Calculated properties

Task: estimate the DFT (PBEsol) result for perovskite SrTiO3 with 1 Y for Ti and 1 interstitial H in 4 formula units (lowest arrangement found, stress-free, space group P1, pseudocubic axes a ≤ b ≤ c) (remark: the same calculation in r2SCAN+rVV10 missed its lab check; the cell is polar, so this may be a frozen ferroelectric's response; omits the quantum motion that keeps real SrTiO3 non-polar).
Answer: soft-mode frequency ωs in the a direction 90 cm⁻¹, frequency of the soft mode polarized along b 110 cm⁻¹, ω_soft (E ∥ c) 166 cm⁻¹, Δε_soft/ε_ion along a 0.23, soft-mode fraction of the ionic dielectric constant along b 0.39 and proportion of the ionic dielectric response along c arising from the soft phonon 0.17

Q: What does LAK on r2SCAN geometries give for an O atom (bonded to 1 In, 1 Ga and 2 Zn; 2.48 Å from the defect) at interstitial H (charge -1; as H on metal; nearest metals Zn at 1.7 Å, In at 1.8 Å, Zn at 2.8 Å, In at 2.8 Å and Ga at 2.9 Å) in amorphous-phase InGaZnO₄ (remark: such values missed their lab check; a learned potential made the glass; usually not the lowest form at this charge; the sign means little, as η is near 1)?
A: The oxygen-17 quadrupolar coupling C_Q is -3.02 MHz.

Q: What does ωB97M(2)//PBE0-D3(BJ) give for the gas-phase reaction SnCl3(acac) → SnCl2(acac) + Cl (acac: acetylacetonato)?
A: The bond dissociation enthalpy (BDE) at 298 K is 348.0 kJ/mol.

Task: estimate the transition-state theory on r2SCAN+rVV10 result for bis(ethylcyclopentadienyl)ruthenium adsorbed on a full inhibitor layer of (dimethylamino)trimethylsilane (bound by SiMe3(NMe2) + H* → SiC3H9* + C2H7N; 2.7 per nm²), less one molecule per cell, on amorphous WO₃ with an OH density of 4.1 nm⁻², as a model of native W oxide (at a gas pressure of 10 Pa, in a 1.46 nm² simulation cell) (remark: not checked against measurements; one patch of a glass that a learned potential made; with estimated vibrations).
Answer: log10 θeq of the intact molecule at 250 °C, neglecting reactions -6.6

Task: estimate the ωB97M-V//ωB97X-D3(BJ) result for the gas-phase protolysis WH2Cp2 + N2H4 → WH2(NH2NH)Cp + CpH (remark: this method missed its lab check on activation energies).
Answer: activation enthalpy at 298 K relative to the separated reactants on the singlet surface 155.2 kJ/mol

Q: What does RPBE//r2SCAN+rVV10 give for the reaction CH3O3S* + H2 → MeSO3H + H* at a full inhibitor layer of methanesulfonic acid (bound by MeSO3H → CH3SO3* + ½ H2; 5.7 per nm²) on Ru (0001), bare (1.57 nm² surface unit cell) (remark: r2SCAN+rVV10 missed its lab check on layers' densities and losses; the reference surface relaxed to a lower form)?
A: The reaction energy to the adsorbed products, relative to the separated reactants is 0.81 eV, the net reaction energy with reactants and products at infinite separation is -0.15 eV and the desorption energy of the gaseous by-product is -0.95 eV.

Q: What does transition-state theory on optB88-vdW//r2SCAN+rVV10 give for PCl3 adsorbed on NH₂/OH/NH-terminated amorphous Si₂N₂O (1.7, 3.4 and 3.4 groups/nm², respectively) (1.18 nm² surface unit cell) (remark: not checked against measurements; one patch of a glass that a learned potential made; the slab has a lower form)?
A: The Arrhenius activation energy Ea,des for desorption of the intact molecule, T = 250 °C is 0.56 eV, the 150 °C rate constant for desorption as the intact molecule, as log10(k/s⁻¹) is 9.5, the 250 °C rate constant for desorption as the intact molecule, as log10(k/s⁻¹) is 10.8, the 350 °C rate constant for desorption as the intact molecule, as log10(k/s⁻¹) is 11.6 and the 450 °C rate constant for desorption as the intact molecule, as log10(k/s⁻¹) is 12.2.

Task: estimate the hybrid DFT (HSE06) result for a pair made of an oxygen interstitial and a substitutional zinc atom in Si (energetically preferred configuration in each charge state).
Answer: change in defect formation energy at -1.5% volumetric strain under hydrostatic deformation, charge state 0 61 meV, change in defect formation energy at +1.5% volumetric strain under hydrostatic deformation, charge state 0 -61 meV, formation energy relative to the unstrained crystal at -2% biaxial strain in the (001) plane, most stable orientation, defect charge 0 -194 meV, formation energy relative to the unstrained crystal at +2% biaxial strain in the (001) plane, most stable orientation, defect charge 0 -257 meV, ΔE_form (-1% strain, uniaxial stress ∥ [110], q = 0, most stable orientation) -162 meV and ΔE_form (+1% strain, uniaxial stress ∥ [110], q = 0, most stable orientation) -76 meV

Q: What does DFT (r2SCAN) give for a Zn atom (bonded to 5 O; 3.71 Å from the defect) at an O vacancy holding one H (charge +1; as H on metal; the missing O was bonded to 2 Ga and 1 Zn; nearest metals Ga at 1.8 Å, Zn at 2.2 Å, Ga at 2.8 Å, Ga at 3.1 Å and Ga at 3.3 Å) in amorphous GaZnO_x (Ga/Zn = 2/1) (remark: not checked against measurements; a learned potential made the glass; without the cell's charged background, about 0.2 eV higher per unit of positive charge; with the core hole its sign may differ)?
A: The initial-state chemical shift of the Zn 1s binding energy from its mean in the defect-free film is 0.19 eV and the initial-state Zn 1s core-level shift (CLS) from the same atom's binding energy in the pristine structure is -0.09 eV.

Q: What does DFT (r2SCAN) give for N_O in amorphous In-Ga-Zn-O (In:Ga:Zn = 10:1:1) (EF = EC, relative to ½N₂ and ½O₂, O site with In neighbors at 2.11, 2.18, 2.20 and 2.44 Å in the pristine host) (remark: a learned potential made the glass; not checked against measurements, and a related check on crystals missed; one site in one model)?
A: The formation energy in charge state +1 is 4.46 eV and the formation energy in charge state -1 is 4.49 eV.

Q: What does LDA + Kubo-Greenwood on PBEsol geometries give for Si randomly substituted for Ta in Ta₂Si (space group I4/mcm) (mean over directions with stationary atoms, defect-to-lattice-site ratio 6.2:100, or 9% of the tantalum positions) (remark: not checked against measurements; spin-orbit coupling, which is left out, would probably raise it)?
A: The residual resistivity ρ0 is 116 μΩ cm and the ρ_res/c (c = defect concentration) is 19 μΩ cm per % of sites.

Task: estimate the RPBE//rev-vdW-DF2 result for Ta(C₂H₄)I₄* → TaI₄* + C₂H₄* on Al-terminated Al₃Ta(110) (remark: this method puts whole depositions too far uphill).
Answer: energy change of the surface reaction, each species adsorbed on its own -0.98 eV

Q: What does DFT (r2SCAN) give for a substitutional oxygen atom in Ge (at the measured lattice, charge 0, C2v symmetry, local vibrational mode: the highest of 2, an asymmetric Ge-O-Ge stretch) (remark: a nearby empty level may soften the modes too much)?
A: The harmonic wavenumber shift Δν on substituting ¹⁸O for ¹⁶O at the defect's oxygen site is -32.4 cm⁻¹.

Task: estimate the r2SCAN on r2SCAN+rVV10 geometries result for a free-standing (001) slab of monoclinic (P21/c) Hf₀.₅Zr₀.₅O₂ with 6 cation layers (Hf/Zr/Hf/Zr plane sequence, 1 substitutional NH on O sites per side per 27 Å² cell) (remark: not checked against measurements; sensitive to the arrangement of H).
Answer: vacuum-level difference ΔE_vac between the two sides (absolute value) 0.13 eV

Q: What does ωB97M-V/SMD//B3LYP-D4 give for the second intermediate in the aqueous cleavage of the Si-N bond of SiF3-N(SiH3)2 (a cluster model of silicon nitride) by HCl (3 further explicit waters, etchant at 1 mol/L, its parts already together, associative path; at this point: adduct)?
A: The WBI of the Si–N bond to the leaving group is 0.74, the q_IAO(central Si) is 1.96 e, the charge of the departing N atom in the intrinsic atomic orbital basis is -1.34 e and the bond order (Wiberg) of the new Si–O linkage is 0.64.

Q: What does DD-r2SCAN give for interstitial N in 3C-SiC (space group F-43m) (in its lowest form at each charge) (remark: not checked against measurements)?
A: The relaxation volume ΔV_rel of the 0 charge state is 11.4 Å3, the lowest (most negative or least positive) strain derivative of the formation energy among defect orientations, (001) biaxial tension, q = 0 is -325 meV/%, the maximum dE_f/dε over defect orientations for biaxial tensile strain in the (001) plane, charge state 0 is -27 meV/%, the dE_f/dε for uniaxial stress ∥ [110] (ε > 0 in tension, q = 0, min. over orientations) is -173 meV/% and the maximum ∂E_form/∂ε over orientations, uniaxial tension along [110] with lateral relaxation, charge state 0 is 2 meV/%.

Task: estimate the transition-state theory on optB88-vdW//r2SCAN+rVV10 result for the reaction HfCl4 → HfCl3* + Cl* at a full inhibitor layer of acetic acid (bound by AcOH → C2H3O2* + ½ H2; 7.4 per nm²) on W (110), bare (at a gas pressure of 10 Pa, in a 1.48 nm² simulation cell) (remark: not checked against measurements; from a constrained structure, not a true saddle; the inhibitors move aside, over an unknown barrier; the product can fall back, so it assumes a further step that takes 1 s; the top may be a constrained point on the way into the layer; with estimated vibrations).
Answer: common logarithm of the net per-site reaction rate in s⁻¹ at 150 °C, competition from other reactions ignored -19.1, common logarithm of the net per-site reaction rate in s⁻¹ at 250 °C, competition from other reactions ignored -18.1 and common logarithm of the net per-site reaction rate in s⁻¹ at 350 °C, competition from other reactions ignored -17.4

Q: What does r2SCAN+rVV10 on rescaled r2SCAN geometries give for a neutral aluminum vacancy in Ta₂AlC (space group P6₃/mmc) (Al chemical potential set to that of the pure element) (remark: not checked against measurements)?
A: The defect formation enthalpy ΔHf is 2.98 eV.

Q: What does ωB97M-V//ωB97X-D3(BJ) give for the gas-phase dissociative ionization e⁻ + AlH2(iPr) → AlH(iPr) + H⁺ + 2 e⁻ (remark: not checked against measurements)?
A: The thermochemical threshold at 0 K is 17.08 eV.

Task: estimate the r2SCAN+rVV10 result for HfO₂ with the monoclinic P21/c structure and dual cation substitution by La (9.38%) and P (9.38%) (zero pressure, one Hf₂₆La₃P₃O₆₄ SQS) (remark: not checked against measurements).
Answer: pseudocubic short-axis length 5.142 angstrom, intermediate pseudo-cubic cell parameter 5.227 angstrom and largest of the three pseudocubic cell lengths 5.354 angstrom

Q: What does hybrid DFT (HSE06) give for a pair made of a nitrogen vacancy and a gallium vacancy in GaN (charge +2, spin 1, about Cs symmetry, nucleus: Ga with 4 N at 1.87 to 1.97 Å, 4.67 Å from the atom with the most spin)?
A: The e²qQ/h for ⁶⁹Ga is -27.2 MHz, the asymmetry parameter of the electric-field-gradient (EFG) tensor is 0.34, the integrated spin magnetization in the atom's Voronoi volume is 0.000 electrons, the PAW-sphere s spin population of the atom is -0.001 electrons and the d contribution to the site's PAW-sphere spin magnetisation is 0.002 electrons.

Q: What does rev-vdW-DF2 give for an adlayer of RuCp on Ru/Si-terminated CsCl-type RuSi(110) (1.7 nm² surface supercell) (remark: not checked against measurements)?
A: The E_f per adsorbate at 4.1 nm⁻² (average, referenced to Ru(s), CH₄(g) and H₂(g)) is 5.66 eV.

Q: What does DD-PBE0 give for Cl_i defect in amorphous In-Ga oxide, cation ratio In:Ga = 3:1 (EF = E_CBM, with respect to ½Cl₂, site geometry at charge -1: chloride ion, d(Cl–In) = 2.56 and 2.63 Å) (remark: a learned potential made the glass; not checked against measurements; one site in one model)?
A: The formation energy in charge state -1 is -0.24 eV.

Q: What does PBEsol on r2SCAN geometries give for an interstitial Li impurity in a-Si:H with hydrogen concentration of 10 at.% (q = +1, EF = Eg/2 above the VBM, average of the lowest-energy sites of all cells) (remark: not checked against measurements; a learned potential made the glass; the glass settled further in some cells)?
A: The incorporation energy with respect to bulk Li is -0.76 eV and the incorporation energy relative to an isolated Li atom is -2.44 eV.

Q: What does DFT (PBEsol) give for off-center B on Ni's site in Ni2Si (space group Pnma) (the 4c Ni site whose nearest neighbor is Si at 2.32 Å) (remark: not checked against measurements)?
A: The formation energy above that of the most favorable B site, at the Ni-rich extreme where the formation energy of a native defect falls to zero is 2.97 eV, the formation energy above that of the most favorable B site, at the Si-rich extreme where the formation energy of a native defect falls to zero is 0.01 eV and the relative formation energy of B (most stable site = 0) at chemical potentials midway between the two limits is 1.34 eV.

Task: estimate the PBE0-D3(BJ)/SMD//B3LYP-D4 result for the aqueous cleavage of the Ti-N bond of Ti(OH)3-NH2 (a cluster model of the oxidised surface of a nitride of Ti) by HO2⁻ (keeping its O-O bond) (3 further explicit waters, etchant at 1 mol/L, a path on which the metal first binds the new group) (remark: this method missed its lab check; the change with temperature is unreliable; the metal has fewer neighbors than in many solids, so may react far more easily than its film; the metal may hold too few waters; ωB97M-V's barriers on metals are below measured ones).
Answer: log10(k_Eyring/s⁻¹) per bond at 80 °C with 1 mol/L etchant 6.5

Q: What does r2SCAN on r2SCAN+rVV10 geometries give for the reaction Al-O + CH3OH → Al-OCH3 + H-O of one molecule with one Al-O bond in vitreous Al₂O₃ (single 2.08 Å bond picked for low TS energy, attacked Al 5-fold coordinated by O, leaving O 3-fold coordinated by Al with its other bonds at 88° and 125° to this one) (remark: barely checked against measurements; a learned potential made the glass; other bonds change too; probably about 0.2 eV too low, to judge by coupled cluster on molecules; the search is unsure in glasses with a metal; next to no barrier is left with zero-point energy; the attacked bond doesn't fully break; a higher saddle may lie on the way)?
A: The ΔE‡ relative to the molecule's lowest minimum beside the bond is 0.04 eV.

Q: What does r2SCAN+rVV10 give for one H2 molecule in organosilicate glass (SiCOH) with one methyl group to three Si (modelled as Si30C10O55H30) (at one cell's lowest site, centred 2.82 Å from the nearest atom of the undisturbed glass, closest contact H to H 2.76 Å, at rest) (remark: the glass is a bond-switching model)?
A: The highest harmonic frequency from the guest-only partial Hessian is 4350 cm⁻¹, the 2nd highest harmonic vibrational wavenumber of the guest in the rigid glass is 270 cm⁻¹, the 3rd highest harmonic frequency of the guest (host atoms fixed) is 220 cm⁻¹, the 4th highest harmonic frequency of the guest (host atoms fixed) is 190 cm⁻¹ and the 5th highest harmonic frequency of the guest (host atoms fixed) is 150 cm⁻¹.

Q: What does DFT (r2SCAN) give for a Zn atom (bonded to 4 O; 3.23 Å from the defect) at an O vacancy (charge +2; the missing O was bonded to 1 In, 1 Ga and 2 Zn; nearest metals Ga at 2.0 Å, Zn at 2.1 Å, Zn at 2.6 Å, In at 2.7 Å and Zn at 3.2 Å) in amorphous 1:1:4 indium-gallium-zinc oxide (remark: not checked against measurements; a learned potential made the glass; includes a lasting rearrangement of the glass; without the cell's charged background, about 0.2 eV higher per unit of positive charge; with the core hole its sign may differ)?
A: The initial-state chemical shift of the Zn 1s binding energy from its mean in the defect-free film is 0.02 eV and the initial-state Zn 1s core-level shift (CLS) from the same atom's binding energy in the pristine structure is -0.34 eV.

Task: estimate the RPBE result for one adsorbed Cu atom at a B-type step (triangular microfacet) of Cu(111) with an alternating Cu–Ni step edge (remark: the same calculation in r2SCAN+rVV10 missed its lab check on barriers; the added element's arrangement is assumed).
Answer: Ea for hopping on the upper terrace 0.065 eV, hop barrier for an adatom attached at the step's foot, moving along the step 0.370 eV, downhill hopping barrier across the step, from the upper edge 0.376 eV, Ehrlich–Schwöbel barrier via hopping (saddle-point energy at the step minus that on the terrace) 0.186 eV, downhill exchange barrier at the step, from the upper edge 0.322 eV and Schwoebel barrier for exchange at the step edge (descent saddle less terrace saddle) 0.132 eV

Q: What does B3LYP-D4/C-PCM give for the second reaction intermediate for Si–N bond cleavage by NH₃ in the silicon nitride cluster model SiF₃-NHSiH₃ in aqueous solution (3 further explicit waters, etchant at 1 mol/L, associative path; at this point: adduct)?
A: The silicon–nitrogen separation along the bond to the leaving group is 1.962 angstrom, the length of the new Si-O bond is 1.635 angstrom and the ∠(new ligand–central atom–leaving group) is 88 degrees.

Q: What does r2SCAN+rVV10 give for the reaction C3H9OSi* + H* → C3H10OSi at a full inhibitor layer of (dimethylamino)trimethylsilane (bound by SiMe3(NMe2) + H* → SiC3H9* + C2H7N; 2.5 per nm²) on OH-terminated α-cristobalite SiO₂(101) (single silanols, 4.9 OH/nm²) (1.63 nm² surface unit cell)?
A: The d(O–Si) of the new bond in the product is 1.76 angstrom.